Calculated properties

Formula	Space group	Method	mh* (harmonic average over directions) [m_0]
UCd2P2O10	C2/m	PBEsol+SOC	1.703
InGaAl2BSb5	No. 8	mBJ	0.162